First-principles data

[r2SCAN+rVV10] rutile TiO2 with 2 Al for Ti and 1 O vacancy in 12 formula units, lowest arrangement found, stress-free, space group Pm (remark: not checked against measurements): CN_eff(Al) = 4.9, maximum deviation of aluminum from its ideal crystallographic position = 0.24 Å, maximum deviation of oxygen from its ideal crystallographic position = 0.30 Å
[r2SCAN+rVV10] layered hexagonal (held flat) AlN with Sc on 25% of the cation sites, stress-free, one quasi-random Al36Sc12N48 cell: CN_eff(Al) = 4.6, mean bond length of aluminum atoms = 1.967 Å, CN_eff(Sc) = 4.9, mean bond length of scandium atoms = 2.103 Å, CN_eff(N) = 4.6, mean bond length of nitrogen atoms = 1.995 Å
[r2SCAN+rVV10] wurtzite AlN with Hf on 8.33% of the cation sites and C on 8.33% of the anion sites, stress-free, one quasi-random Al44Hf4C4N44 cell: CN_eff(Al) = 4.0, mean bond length of aluminum atoms = 1.904 Å, CN_eff(Hf) = 4.3, mean bond length of hafnium atoms = 2.096 Å, CN_eff(N) = 3.9, mean bond length of nitrogen atoms = 1.908 Å
[r2SCAN+rVV10] rock-salt AlN co-doped with 16.7 at.% Ca and 16.7 at.% Zr (cation basis), fully relaxed Al32Ca8Zr8N48 supercell, one special quasi-random structure: CN_eff(Al) = 4.9, mean bond length of aluminum atoms = 2.020 Å, CN_eff(Zr) = 5.7, mean bond length of zirconium atoms = 2.192 Å, CN_eff(Ca) = 5.7, mean bond length of calcium atoms = 2.331 Å
[r2SCAN+rVV10] Mg/Zr co-substituted wurtzite-type AlN with cation fractions x_Mg = 12.5% and x_Zr = 12.5% and the dopants segregated into completely filled [0001] columns, supercell of Al36Mg6Zr6N48, σij = 0 for all components: CN_eff(Al) = 4.0, mean bond length of aluminum atoms = 1.898 Å, CN_eff(Zr) = 4.1, mean bond length of zirconium atoms = 2.078 Å, CN_eff(Mg) = 3.9, mean bond length of magnesium atoms = 2.065 Å
[r2SCAN+rVV10] t-Hf0.5Zr0.5O2 (space group P42/nmc) co-doped with 3.12% La and 3.12% Al on cation sites plus 1.56% compensating V_O per O site, fully relaxed Hf15Zr15LaAlO63 supercell, one special quasi-random structure (remark: the tetragonal cell is distorted, and is tetragonal only on average): CN_eff(Al) = 4.3, mean bond length of aluminum atoms = 1.850 Å, CN_eff(O) = 3.3, mean bond length of oxygen atoms = 2.133 Å
[r2SCAN+rVV10] rock salt Al0.75Sc0.25N with Be on 18.8% of the cation sites and compensating vacancies on 6.25% of the N sites, stress-free, one quasi-random Al27Sc12Be9N45 cell: CN_eff(Al) = 5.6, mean bond length of aluminum atoms = 2.032 Å, CN_eff(Sc) = 5.3, mean bond length of scandium atoms = 2.142 Å, CN_eff(Be) = 3.1, mean bond length of beryllium atoms = 1.740 Å
[r2SCAN+rVV10] zinc blende AlN with Zn on 16.7% of the cation sites and Ti on 16.7% of the cation sites, stress-free, one quasi-random Al32Zn8Ti8N48 cell: CN_eff(Al) = 4.0, mean bond length of aluminum atoms = 1.891 Å, CN_eff(Ti) = 4.0, mean bond length of titanium atoms = 1.919 Å, CN_eff(Zn) = 3.9, mean bond length of zinc atoms = 2.023 Å
[r2SCAN+rVV10] monoclinic (P21/c) Hf0.5Zr0.5O2 with Al on 6.25% of the cation sites and compensating vacancies on 1.56% of the O sites, clamped to the polar phase's (111) plane at +3% biaxial strain, in its own lowest orientation, one quasi-random Hf15Zr15Al2O63 cell: CN_eff(Al) = 4.8, mean bond length of aluminum atoms = 1.906 Å, CN_eff(Hf) = 6.6, mean bond length of hafnium atoms = 2.123 Å, CN_eff(Zr) = 6.6, mean bond length of zirconium atoms = 2.134 Å
[r2SCAN+rVV10] h-BN-like AlN with 16.7% In substitution on the cation sublattice, layers constrained to be planar, film constrained in plane to the (0001) net of the wurtzite phase, equibiaxial strain -1%, alloy modeled by one Al40In8N48 SQS: CN_eff(Al) = 3.2, mean bond length of aluminum atoms = 1.796 Å, CN_eff(In) = 3.5, mean bond length of indium atoms = 2.023 Å, CN_eff(N) = 3.1, mean bond length of nitrogen atoms = 1.813 Å
[r2SCAN+rVV10] sphalerite-type Al0.75Sc0.25N with Ge occupying 12.5% of the cation sublattice and compensating vacancies occupying 4.17% of it, fully relaxed Al28Sc12Ge6N48 supercell, one special quasi-random structure: CN_eff(Al) = 3.9, mean bond length of aluminum atoms = 1.901 Å, CN_eff(Sc) = 3.9, mean bond length of scandium atoms = 2.066 Å, CN_eff(Ge) = 3.9, mean bond length of germanium atoms = 1.871 Å
[r2SCAN+rVV10] wurtzite-type AlN with Sc substituting 25% of the cations in c-axis-oriented columns, supercell of Al36Sc12N48, σij = 0 for all components: CN_eff(Al) = 4.0, mean bond length of aluminum atoms = 1.900 Å, CN_eff(Sc) = 4.0, mean bond length of scandium atoms = 2.074 Å, CN_eff(N) = 3.8, mean bond length of nitrogen atoms = 1.929 Å
[r2SCAN+rVV10] rock salt Al0.75Sc0.25N with B on 12.5% of the cation sites, stress-free, one quasi-random Al30Sc12B6N48 cell: CN_eff(Al) = 5.4, mean bond length of aluminum atoms = 2.032 Å, CN_eff(Sc) = 5.7, mean bond length of scandium atoms = 2.162 Å, CN_eff(B) = 3.1, mean bond length of boron atoms = 1.506 Å
[r2SCAN+rVV10] zinc blende AlN with Gd on 8.33% of the cation sites, stress-free, one quasi-random Al44Gd4N48 cell: CN_eff(Al) = 4.0, mean bond length of aluminum atoms = 1.901 Å, CN_eff(Gd) = 4.0, mean bond length of gadolinium atoms = 2.215 Å, CN_eff(N) = 3.8, mean bond length of nitrogen atoms = 1.908 Å
[r2SCAN+rVV10] Sc-doped wurtzite AlN with Sc on 27.1% of cation sites, (0001) thin film under -1% biaxial strain, one quasirandom Al35Sc13N48 supercell: CN_eff(Al) = 4.0, mean bond length of aluminum atoms = 1.896 Å, CN_eff(Sc) = 4.0, mean bond length of scandium atoms = 2.062 Å, CN_eff(N) = 3.8, mean bond length of nitrogen atoms = 1.926 Å
[r2SCAN+rVV10] halite-type Ga0.75Sc0.25N with aluminum replacing 50% of the host cations, fully relaxed Al24Sc12Ga12N48 supercell, one special quasi-random structure: CN_eff(Al) = 5.9, mean bond length of aluminum atoms = 2.066 Å, CN_eff(Sc) = 5.9, mean bond length of scandium atoms = 2.165 Å, CN_eff(Ga) = 5.8, mean bond length of gallium atoms = 2.103 Å
[r2SCAN+rVV10] wurtzite AlN with Sc on 8.33% of the cation sites, (0001) film at +1% biaxial strain, one quasi-random Al44Sc4N48 cell: CN_eff(Al) = 4.0, mean bond length of aluminum atoms = 1.903 Å, CN_eff(Sc) = 4.0, mean bond length of scandium atoms = 2.066 Å, CN_eff(N) = 3.9, mean bond length of nitrogen atoms = 1.911 Å
[r2SCAN+rVV10] wurtzite Al0.67Sc0.33N with compensating vacancies on 4.17% of the cation sites and compensating vacancies on 4.17% of the N sites, stress-free, one quasi-random Al30Sc16N46 cell: CN_eff(Al) = 4.0, mean bond length of aluminum atoms = 1.907 Å, CN_eff(Sc) = 4.2, mean bond length of scandium atoms = 2.100 Å, CN_eff(N) = 3.8, mean bond length of nitrogen atoms = 1.953 Å
[r2SCAN+rVV10] layered hexagonal (held flat) AlN with compensating vacancies on 2.08% of the cation sites and compensating vacancies on 2.08% of the N sites, supercell of Al47N47, σij = 0 for all components: CN_eff(Al) = 4.6, mean bond length of aluminum atoms = 1.937 Å, CN_eff(N) = 4.6, mean bond length of nitrogen atoms = 1.938 Å
[r2SCAN+rVV10] Sc-doped wurtzite AlN with Sc on 8.33% of cation sites, fully relaxed Al44Sc4N48 supercell, one special quasi-random structure: CN_eff(Al) = 4.0, mean bond length of aluminum atoms = 1.894 Å, CN_eff(Sc) = 4.0, mean bond length of scandium atoms = 2.055 Å, CN_eff(N) = 3.9, mean bond length of nitrogen atoms = 1.902 Å
[r2SCAN+rVV10] layered hexagonal polymorph of Al0.67Sc0.33N (kept unbuckled) with calcium on 18.8% of the metal sites and 6.25% of the nitrogen sites vacant for charge balance, fully relaxed Al23Sc16Ca9N45 supercell, one special quasi-random structure: CN_eff(Al) = 4.0, mean bond length of aluminum atoms = 1.956 Å, CN_eff(Sc) = 4.5, mean bond length of scandium atoms = 2.122 Å, CN_eff(Ca) = 4.2, mean bond length of calcium atoms = 2.312 Å
[r2SCAN+rVV10] Sb-doped wurtzite AlN with Sb on 16.7% of cation sites, fully relaxed Al40Sb8N48 supercell, one special quasi-random structure: CN_eff(Al) = 4.0, mean bond length of aluminum atoms = 1.910 Å, CN_eff(Sb) = 3.3, mean bond length of antimony atoms = 2.132 Å, CN_eff(N) = 3.7, mean bond length of nitrogen atoms = 1.924 Å
[r2SCAN+rVV10] ZB AlN containing 16.7% magnesium and 8.33% tantalum (cation basis), fully relaxed Al36Mg8Ta4N48 supercell, one special quasi-random structure: CN_eff(Al) = 3.9, mean bond length of aluminum atoms = 1.895 Å, CN_eff(Ta) = 3.9, mean bond length of tantalum atoms = 1.939 Å, CN_eff(Mg) = 3.8, mean bond length of magnesium atoms = 2.046 Å
[r2SCAN+rVV10] orthorhombic Pca2_1 Hf0.5Zr0.5O2 with Al and Gd on 6.25% and 6.25% of the cation sites and compensating V_O on 3.12% of the O sites, fully relaxed Hf14Zr14Al2Gd2O62 supercell, one special quasi-random structure: CN_eff(Al) = 5.1, mean bond length of aluminum atoms = 1.912 Å, CN_eff(Hf) = 6.5, mean bond length of hafnium atoms = 2.124 Å, CN_eff(Zr) = 6.4, mean bond length of zirconium atoms = 2.131 Å
[r2SCAN+rVV10] Y-doped wurtzite Al0.67Sc0.33N with Y on 16.7% of cation sites, (0001) thin film under 0% biaxial strain, one quasirandom Al24Sc16Y8N48 supercell: CN_eff(Al) = 3.9, mean bond length of aluminum atoms = 1.920 Å, CN_eff(Sc) = 4.0, mean bond length of scandium atoms = 2.102 Å, CN_eff(Y) = 4.1, mean bond length of yttrium atoms = 2.234 Å
[r2SCAN+rVV10] wurtzite AlN with Y on 25% of the cation sites, stress-free, one quasi-random Al36Y12N48 cell: CN_eff(Al) = 3.9, mean bond length of aluminum atoms = 1.914 Å, CN_eff(Y) = 4.1, mean bond length of yttrium atoms = 2.224 Å, CN_eff(N) = 3.5, mean bond length of nitrogen atoms = 1.943 Å
[r2SCAN+rVV10] Al,Ta-codoped polar orthorhombic ZrO2 (Pca2₁) with 6.25% Al and 6.25% Ta on the cation sites, fully relaxed Zr28Al2Ta2O64 supercell, one special quasi-random structure: CN_eff(Al) = 5.7, mean bond length of aluminum atoms = 1.962 Å, CN_eff(Zr) = 6.6, mean bond length of zirconium atoms = 2.137 Å, CN_eff(Ta) = 6.4, mean bond length of tantalum atoms = 2.033 Å
[r2SCAN+rVV10] AlN:Ca,V (8.33 and 4.17 cat%, respectively), layered hexagonal structure with the layers fixed flat, fully relaxed Al42Ca4V2N48 supercell, one special quasi-random structure: CN_eff(Al) = 4.5, mean bond length of aluminum atoms = 1.952 Å, CN_eff(Ca) = 4.9, mean bond length of calcium atoms = 2.232 Å, CN_eff(V) = 3.8, mean bond length of vanadium atoms = 1.850 Å
[r2SCAN+rVV10] orthorhombic Pca2_1 HfO2 with Al and Gd on 3.12% and 3.12% of the cation sites and compensating V_O on 1.56% of the O sites, fully relaxed Hf30AlGdO63 supercell, one special quasi-random structure: CN_eff(Al) = 4.9, mean bond length of aluminum atoms = 1.882 Å, CN_eff(Hf) = 6.6, mean bond length of hafnium atoms = 2.126 Å, CN_eff(Gd) = 6.8, mean bond length of gadolinium atoms = 2.285 Å
[r2SCAN+rVV10] Hf0.5Zr0.5O2 + 18.8 at.% Al (cation basis), orthorhombic Pbca, antipolar, with 4.69% of O sites empty to balance the dopant charge, fully relaxed Hf13Zr13Al6O61 supercell, one special quasi-random structure: CN_eff(Al) = 4.9, mean bond length of aluminum atoms = 1.877 Å, CN_eff(Hf) = 6.4, mean bond length of hafnium atoms = 2.117 Å, CN_eff(Zr) = 6.5, mean bond length of zirconium atoms = 2.133 Å
[r2SCAN+rVV10] P42/nmc-phase HfO2 whose cation sites are 12.5% Al and whose O sites are 3.12% vacant, the vacancies compensating the dopant, fully relaxed Hf28Al4O62 supercell, one special quasi-random structure (remark: the tetragonal cell is distorted, and is tetragonal only on average): CN_eff(Al) = 4.4, mean bond length of aluminum atoms = 1.823 Å, CN_eff(Hf) = 6.5, mean bond length of hafnium atoms = 2.124 Å, CN_eff(O) = 3.1, mean bond length of oxygen atoms = 2.076 Å
[r2SCAN+rVV10] AlN (wurtzite), Ca content 8.33% and Hf content 8.33% of cation sites, fully relaxed Al40Ca4Hf4N48 supercell, one special quasi-random structure: CN_eff(Al) = 3.9, mean bond length of aluminum atoms = 1.901 Å, CN_eff(Ca) = 4.0, mean bond length of calcium atoms = 2.249 Å, CN_eff(Hf) = 4.1, mean bond length of hafnium atoms = 2.051 Å